We ran transition-state theory on rev-vdW-DF2//r2SCAN+rVV10 on the reaction [C4H7O]* + Ru(tmm)(CO)3 → [C4H7O]Ru(tmm)(CO)2* + CO (Ru(tmm)(CO)3 = tricarbonyl(trimethylenemethane)ruthenium) at a full inhibitor layer of butanal (bound by butanal → C4H7O* + H*; 3.8 per nm²) on clean C54-TiSi2(001) surface (1.57 nm² cell, gas at 10 Pa) (remark: not checked against measurements; from a constrained structure, not a true saddle; the constraint may raise the top; the slab has a lower form; with estimated vibrations) and found that its activation energy of the reaction from the adsorbed state, from the local Arrhenius slope at 250 °C is 2.40 eV, its log10 k_fwd (k_fwd in s⁻¹, adsorbed reactant) at 250 °C is -11.7, its log10(k_−1/s⁻¹) for the reverse step at 250 °C is -3.1 and its log10 of the reaction probability per surface collision at 250 °C is -24.8. When the reaction N-H* + Ru(cymene)(chd) → N-Ru(cymene)(chd·H)* (Ru(cymene)(chd) = (1,3-cyclohexadiene)(p-cymene)ruthenium) on AlN(0001), with NH2 on three in four of the top Al atoms and NH3 on the rest (1.00 nm² cell, gas at 10 Pa) is calculated with transition-state theory on optB88-vdW//r2SCAN+rVV10 (remark: r2SCAN+rVV10 missed its lab check on sticking probabilities; a higher saddle may lie on the way; a lower path may exist; crowded by its periodic images; the polar slab has an unscreened field), the activation energy of the reaction from the adsorbed state, from the local Arrhenius slope at 250 °C is 2.11 eV, the log10 k_fwd (k_fwd in s⁻¹, adsorbed reactant) at 250 °C is -8.4 and the log10 of the forward turnover frequency in s⁻¹ at 250 °C, neglecting the reverse reaction is -12.2. We ran transition-state theory on rev-vdW-DF2//r2SCAN+rVV10 on the reaction [C6H4N3]* + MoO2Cl2 → Cl* + [C6H4N3]MoO2Cl at a full inhibitor layer of benzotriazole (bound by benzotriazole + NH2* → C6H4N3* + NH3; 3.4 per nm²) on a-Si3N4 surface bearing 4.3 NH2 groups and 4.3 NH groups per nm² (1.16 nm² cell, gas at 10 Pa) (remark: not checked against measurements; an unconfirmed saddle; its edge-sharing tetrahedra may be unusually reactive; one patch of a glass that a learned potential made; the slab has a lower form; with estimated vibrations) and found that its activation energy of the reaction from the adsorbed state, from the local Arrhenius slope at 400 °C is 1.50 eV, its log10 k_fwd (k_fwd in s⁻¹, adsorbed reactant) at 400 °C is 2.0, its log10(k_−1/s⁻¹) for the reverse step at 400 °C is 9.7 and its log10 of the reaction probability per surface collision at 400 °C is -11.4. When the reaction Ru(tmm)(CO)3 → Ru(tmm)(CO)2* + CO* (Ru(tmm)(CO)3 = tricarbonyl(trimethylenemethane)ruthenium) at a full inhibitor layer of trichloro(propyl)silane (bound by Si(nPr)Cl3 → SiC3H7Cl2* + Cl*; 2.0 per nm²) on bare (111) face of copper (1.48 nm² cell, gas at 10 Pa) is calculated with transition-state theory on optB88-vdW//r2SCAN+rVV10 (remark: not checked against measurements; a spectator ligand has slipped on or left its metal; the inhibitors move aside, over an unknown barrier; with estimated vibrations), the activation energy of the reaction from the adsorbed state, from the local Arrhenius slope at 250 °C is 2.09 eV, the log10 k_fwd (k_fwd in s⁻¹, adsorbed reactant) at 250 °C is -7.1, the log10(k_−1/s⁻¹) for the reverse step at 250 °C is 12.9 and the log10 of the forward turnover frequency in s⁻¹ at 250 °C, neglecting the reverse reaction is -14.9. When the reaction [C4H9S]* + MoO2Cl2 → Cl* + [C4H9S]MoO2Cl at a full inhibitor layer of butanethiol (bound by BuSH + OH* → C4H9S* + H2O; 3.3 per nm²) on amorphous HfO2 with 6.7 OH/nm² (1.19 nm² cell, gas at 10 Pa) is calculated with transition-state theory on rev-vdW-DF2//r2SCAN+rVV10 (remark: not checked against measurements; from a constrained structure, not a true saddle; one patch of a glass that a learned potential made; the constraint may raise the top; the products lie above the transition state; with estimated vibrations), the activation energy of the reaction from the adsorbed state, from the local Arrhenius slope at 400 °C is 0.61 eV, the log10 k_fwd (k_fwd in s⁻¹, adsorbed reactant) at 400 °C is 8.6 and the log10 of the reaction probability per surface collision at 400 °C is -1.9. When the reaction Ru(tmm)(CO)3 → Ru(tmm)(CO)2* + CO* (Ru(tmm)(CO)3 = tricarbonyl(trimethylenemethane)ruthenium) at a full inhibitor layer of CF3COOH (bound by CF3COOH → C2O2F3* + ½ H2; 5.6 per nm²), less one molecule per cell, on bare TiN(100) slab (1.78 nm² cell, gas at 10 Pa) is calculated with transition-state theory on rev-vdW-DF2//r2SCAN+rVV10 (remark: not checked against measurements; from a constrained structure, not a true saddle; its electronic state is in doubt; with estimated vibrations), the activation energy of the reaction from the adsorbed state, from the local Arrhenius slope at 250 °C is 1.32 eV, the log10 k_fwd (k_fwd in s⁻¹, adsorbed reactant) at 250 °C is -1.4 and the log10 of the forward turnover frequency in s⁻¹ at 250 °C, neglecting the reverse reaction is -11.2. When the reaction O-H* + WCl5 → O-WCl4* + HCl at a full inhibitor layer of acetylacetone (enol) (bound by Hacac + OH* → C5H7O2* + H2O; 3.6 per nm²) on amorphous Al2O3 with 7.2 OH/nm² (1.11 nm² cell, gas at 10 Pa) is calculated with transition-state theory on rev-vdW-DF2//r2SCAN+rVV10 (remark: not checked against measurements; a surface atom is drawn up, over an unknown barrier; an unconfirmed saddle; one patch of a glass that a learned potential made; the slab has a lower form; with estimated vibrations), the activation energy of the reaction from the adsorbed state, from the local Arrhenius slope at 400 °C is 1.56 eV, the log10 k_fwd (k_fwd in s⁻¹, adsorbed reactant) at 400 °C is 0.5, the log10(k_−1/s⁻¹) for the reverse step at 400 °C is 4.6 and the log10 of the reaction probability per surface collision at 400 °C is -12.3. We ran transition-state theory on r2SCAN+rVV10 on the reaction [O]* + Ru(tmm)(CO)3 → [O]Ru(tmm)(CO)2* + CO (Ru(tmm)(CO)3 = tricarbonyl(trimethylenemethane)ruthenium) at a full inhibitor layer of acetic acid (bound by AcOH → C2H3O* + O* + ½ H2; 3.9 per nm²), less one molecule per cell, on bare (110) face of molybdenum (1.54 nm² cell, gas at 10 Pa) (remark: not checked against measurements; from a constrained structure, not a true saddle; the top may be a constrained point on the way into the layer; with estimated vibrations) and found that its activation energy of the reaction from the adsorbed state, from the local Arrhenius slope at 250 °C is 0.59 eV, its log10 of the prefactor of the reaction from the adsorbed state in s⁻¹ at 250 °C is 13.1, its log10 k_fwd (k_fwd in s⁻¹, adsorbed reactant) at 250 °C is 7.4, its log10(k_−1/s⁻¹) for the reverse step at 250 °C is 2.1 and its log10 of the forward turnover frequency in s⁻¹ at 250 °C, neglecting the reverse reaction is 0.0. We ran transition-state theory on rev-vdW-DF2//r2SCAN+rVV10 on the reaction Ru(tmm)(CO)3 → C7H5O3Ru* + H* (by C-H scission; Ru(tmm)(CO)3 = tricarbonyl(trimethylenemethane)ruthenium) at a full inhibitor layer of butylphosphonic acid (bound by BuPO3H2 → PC4H10O3* + ½ H2; 5.7 per nm²), less one molecule per cell, on bare (0001) face of ruthenium (1.57 nm² cell, gas at 10 Pa) (remark: not checked against measurements; from a constrained structure, not a true saddle; the reference layer relaxed to a lower form; the top may be a constrained point on the way into the layer; with estimated vibrations) and found that its activation energy of the reaction from the adsorbed state, from the local Arrhenius slope at 250 °C is 2.24 eV, its log10 k_fwd (k_fwd in s⁻¹, adsorbed reactant) at 250 °C is -9.1, its log10(k_−1/s⁻¹) for the reverse step at 250 °C is 5.1 and its log10 of the reaction probability per surface collision at 250 °C is -24.3. When the reaction O-H* + Hf(MeCp)2Me(OMe) → O-Hf(MeCp)2Me* + MeOH (Hf(MeCp)2Me(OMe) = methoxo(methyl)bis(methylcyclopentadienyl)hafnium) at a full inhibitor layer of trimethoxy(propyl)silane (bound by Si(nPr)(OMe)3 + H* → SiC5H13O2* + CH4O; 2.8 per nm²), less one molecule per cell, on amorphous SiO2 with 4.1 OH/nm² (1.45 nm² cell, gas at 10 Pa) is calculated with transition-state theory on r2SCAN+rVV10 (remark: not checked against measurements; one patch of a glass that a learned potential made; the slab has a lower form; with estimated vibrations), the activation energy of the reaction from the adsorbed state, from the local Arrhenius slope at 250 °C is 0.78 eV, the log10 of the prefactor of the reaction from the adsorbed state in s⁻¹ at 250 °C is 10.1, the log10 k_fwd (k_fwd in s⁻¹, adsorbed reactant) at 250 °C is 2.6 and the log10 of the reaction probability per surface collision at 250 °C is -8.8. When the reaction [C4H7O]* + Mo(NtBu)2(NMe2)2 → NMe2* + [C4H7O]Mo(NtBu)2(NMe2)* (Mo(NtBu)2(NMe2)2 = bis(tert-butylimido)bis(dimethylamido)molybdenum) at a full inhibitor layer of butanal (bound by butanal → C4H7O* + ½ H2; 4.0 per nm²) on bare (110) face of tungsten (1.48 nm² cell, gas at 10 Pa) is calculated with transition-state theory on optB88-vdW//r2SCAN+rVV10 (remark: not checked against measurements; a higher saddle may lie on the way; the top may be a constrained point on the way into the layer; with estimated vibrations), the activation energy of the reaction from the adsorbed state, from the local Arrhenius slope at 250 °C is 3.86 eV, the log10 k_fwd (k_fwd in s⁻¹, adsorbed reactant) at 250 °C is -27.9, the log10(k_−1/s⁻¹) for the reverse step at 250 °C is -2.0 and the log10 of the forward turnover frequency in s⁻¹ at 250 °C, neglecting the reverse reaction is -35.1. When the reaction H2 → H* + H* on clean CoSi2(111) terminated by a Si-Co-Si trilayer (1.10 nm² cell, gas at 10 Pa) is calculated with transition-state theory on rev-vdW-DF2//r2SCAN+rVV10 (remark: r2SCAN+rVV10 missed its lab check on barriers), the activation energy of the reaction from the adsorbed state, from the local Arrhenius slope at 250 °C is 0.46 eV, the log10 k_fwd (k_fwd in s⁻¹, adsorbed reactant) at 250 °C is 6.6, the log10(k_−1/s⁻¹) for the reverse step at 250 °C is 6.5 and the log10 of the reaction probability per surface collision at 250 °C is -4.6. We ran transition-state theory on rev-vdW-DF2//r2SCAN+rVV10 on the reaction O-H* + Hf(NMe2)4 → O-Hf(NMe2)3* + HNMe2 (Hf(NMe2)4 = tetrakis(dimethylamido)hafnium) at a full inhibitor layer of ethanol (bound by EtOH + OH* → C2H5O* + H2O; 4.5 per nm²), less one molecule per cell, on hydroxylated monoclinic ZrO2(-111), with 4.5 bridging OH per nm² (1.33 nm² cell, gas at 10 Pa) (remark: not checked against measurements; with estimated vibrations) and found that its activation energy of the reaction from the adsorbed state, from the local Arrhenius slope at 250 °C is 0.16 eV, its log10 k_fwd (k_fwd in s⁻¹, adsorbed reactant) at 250 °C is 11.6, its log10(k_−1/s⁻¹) for the reverse step at 250 °C is 7.3 and its log10 of the reaction probability per surface collision at 250 °C is -3.7. When the reaction Ru(tmm)(CO)3 → Ru(tmm)(CO)2* + CO (Ru(tmm)(CO)3 = tricarbonyl(trimethylenemethane)ruthenium) at a full inhibitor layer of butylphosphonic acid (bound by BuPO3H2 + OH* → PC4H10O3* + H2O; 5.6 per nm²), less one molecule per cell, on Cu2O(100) model of the Cu native oxide, with 5.6 bridging OH sites per nm² (1.43 nm² cell, gas at 10 Pa) is calculated with transition-state theory on r2SCAN+rVV10 (remark: not checked against measurements; a structure isn't fully relaxed; a surface atom is drawn up, over an unknown barrier; from a constrained structure, not a true saddle; the reference layer relaxed to a lower form; with estimated vibrations), the activation energy of the reaction from the adsorbed state, from the local Arrhenius slope at 250 °C is 3.53 eV, the log10 of the prefactor of the reaction from the adsorbed state in s⁻¹ at 250 °C is 12.4, the log10 k_fwd (k_fwd in s⁻¹, adsorbed reactant) at 250 °C is -21.7 and the log10 of the reaction probability per surface collision at 250 °C is -34.3. We ran transition-state theory on optB88-vdW//r2SCAN+rVV10 on the reaction HfCl4 → HfCl3* + Cl* at a full inhibitor layer of aniline (bound by aniline → C6H6N* + ½ H2; 4.3 per nm²) on bare NiAl(110) slab (0.92 nm² cell, gas at 10 Pa) (remark: not checked against measurements; the inhibitors move aside, over an unknown barrier; the top may be a constrained point on the way into the layer; with estimated vibrations) and found that its activation energy of the reaction from the adsorbed state, from the local Arrhenius slope at 250 °C is 1.28 eV, its log10 k_fwd (k_fwd in s⁻¹, adsorbed reactant) at 250 °C is 0.2, its log10(k_−1/s⁻¹) for the reverse step at 250 °C is 6.8 and its log10 of the forward turnover frequency in s⁻¹ at 250 °C, neglecting the reverse reaction is -8.5. We ran transition-state theory on rev-vdW-DF2//r2SCAN+rVV10 on the reaction O-H* + Ti(NMe2)4 → O-Ti(NMe2)3* + HNMe2 (Ti(NMe2)4 = tetrakis(dimethylamido)titanium) at a full inhibitor layer of bis(dimethylamino)dimethylsilane (bound by SiMe2(NMe2)2 + H* → SiC4H12N* + C2H7N; 2.0 per nm²) on amorphous TiO2 with 4.1 OH/nm² (1.46 nm² cell, gas at 10 Pa) (remark: not checked against measurements; one patch of a glass that a learned potential made; with estimated vibrations) and found that its activation energy of the reaction from the adsorbed state, from the local Arrhenius slope at 250 °C is 0.61 eV, its log10 k_fwd (k_fwd in s⁻¹, adsorbed reactant) at 250 °C is 3.0, its log10(k_−1/s⁻¹) for the reverse step at 250 °C is 11.3 and its log10 of the reaction probability per surface collision at 250 °C is -9.5.